First-principles data

1. amorphous InGaZnO4 with a low mass density of 5.24 g cm⁻³, nearest metal to an H on metal at interstitial H (charge -1): LAK ΔSCF on r2SCAN geometries (remark: not checked against measurements; a learned potential made the glass; without the cell's charged background, about 0.2 eV higher per unit of positive charge; some sites aren't minima in HSE06; some sites include a lasting rearrangement of the glass; most sites probably have a lower form) core-level Zn 2p binding-energy shift (relative to its element's mean in the defect-free film, mean over 12 sites where that is Zn) -0.13 eV, core-level Zn 2p binding-energy shift (relative to its element's mean in the defect-free film, lowest of 12 sites where that is Zn) -0.56 eV, core-level Zn 2p binding-energy shift (relative to its element's mean in the defect-free film, highest of 12 sites where that is Zn) 0.40 eV